Q: What does r2SCAN+rVV10 give for C14H18BrClN2 (P-1)?
A: The field gradient Vzz (Br) is 71.8 ×10²¹ V/m², the field gradient's asymmetry (Br) is 0.07, the quadrupole coupling size (Br) is 536 MHz, the highest NQR line (Br) is 268 MHz, the field gradient Vzz (Cl) is -2.40 ×10²¹ V/m² and the field gradient's asymmetry (Cl) is 0.46.

Task: estimate the HSE06 result for Mn₂CuSrSe₄ (Cmcm, No. 63).
Answer: calculated band gap 0.0 eV

Task: estimate the r2SCAN+U result for MnMgP₂O₇ (P2₁/c, No. 14).
Answer: calculated least direct gap 4.62 eV

Task: estimate the r2SCAN result for AuGd (Cmcm, No. 63).
Answer: bulk modulus 85 GPa

Q: What does r2SCAN give for AgCrSnSe4 (Imma)?
A: The elastic constant (C44) is 33.6 GPa, the elastic constant (C55) is 32.2 GPa and the elastic constant (C66) is 14.9 GPa.

Task: estimate the r2SCAN result for Al₅Mn₂Nb (I4/mmm, No. 139).
Answer: states at the Fermi level 0.41 per eV per atom

Task: estimate the r2SCAN result for TlHP₂O₆ (P1̄, No. 2).
Answer: energy above hull 0.0 meV/atom, cohesive energy 4.76 eV/atom, density 4.00 g/cm³ and formation energy with spin-orbit coupling -1.919 eV/atom

Q: What does r2SCAN give for MgTb₂Ge₂ (P4/mbm, No. 127)?
A: The interband ε2 (0.5 eV) is 16, the interband ε2 (0.75 eV) is 20, the interband ε2 (1 eV) is 16, the interband ε2 (1.25 eV) is 14, the interband ε2 (1.5 eV) is 15 and the interband ε2 (2 eV) is 18.

Task: estimate the r2SCAN result for ordered V₂W₀.₅Mo₀.₅ (F4̄3m, No. 216).
Answer: mean Bader charge (V) 0.22 e, mean Bader charge (W) -0.70 e and mean Bader charge (Mo) -0.19 e

Q: What does r2SCAN give for Au₃AgBa₃ (Imm2, No. 44)?
A: The nearest neighbours (Ag–Au) is 2.77 Å, the nearest neighbours (Au–Au) is 2.95 Å and the nearest neighbours (Ba–Au) is 3.33 Å.

Q: What does r2SCAN give for Au₂AgPd (P4/mmm, No. 123)?
A: The colour CIELAB (L*) is 78, the colour CIELAB (a*) is 8, the colour CIELAB (b*) is 3 and the colour CIELAB (C*) is 8.

Q: What does r2SCAN give for ZrSr₂F₈ (C2/m, No. 12)?
A: The electron mass (along b) is 7.2 m_e.

Q: What does r2SCAN+rVV10 give for NiS₆F₂ (C2/m, No. 12)?
A: The mean Bader charge (Ni) is 1.28 e, the mean Bader charge (S) is 0.04 e and the mean Bader charge (F) is -0.75 e.

Q: What does r2SCAN give for Zn₃La₅ (P4/mmm, No. 123)?
A: The formation energy is -0.3 eV per atom.

Task: estimate the r2SCAN result for Al₇NiY₂ (I4₁md, No. 109).
Answer: reflectance (450 nm) 56 %, reflectance (550 nm) 58 %, reflectance (633 nm) 61 % and reflectance (650 nm) 61 %

Q: What does r2SCAN give for Zn₂RbP₃O₁₀ (C2/c, No. 15)?
A: The distance to the next valence band is 0.00 eV.

Task: estimate the r2SCAN+U+rVV10 result for Mn₅LiBr₁₂ (C2/m, No. 12).
Answer: calculated band gap 0.0 eV

Task: estimate the r2SCAN shifted to the HSE06 gap result for La₃FrF₁₀ (Fm3̄m, No. 225).
Answer: onset of direct absorption at 10 per μm 9.28 eV, direct absorption at 589 nm 0.00 per μm and efficiency of an ideal solar cell 0.5 μm thick by direct absorption 0.0 %

Q: What does r2SCAN give for Ir₂RhNi (C2/m, No. 12)?
A: The site moments (Ni) is 0.81 μB, the site moments (Rh) is 0.23 μB and the site moments (Ir) is 0.13 μB.

Q: What does r2SCAN give for Mn4Ni15Zn (P4/mmm)?
A: The volume is 11 Å³ per atom.

Task: estimate the r2SCAN result for Cu₂Sc₃Y₂ (C2/m, No. 12).
Answer: largest spin moment within a sphere 0.22 μB

Q: What does r2SCAN give for rhombohedral B₁₃C₂?
A: The wavelength (dip in reflectance) is 570 nm and the reflectance (dip in reflectance) is 8 %.

Task: estimate the r2SCAN+rVV10 result for Cs2PbCd2Se4 (C2/m).
Answer: formation energy -1.0 eV per atom

Q: What does r2SCAN give for Ga₂Ag₂Y₅ (Cmce, No. 64)?
A: The colour CIELAB (L*) is 77, the colour CIELAB (a*) is 0.00, the colour CIELAB (b*) is 7 and the colour CIELAB (C*) is 7.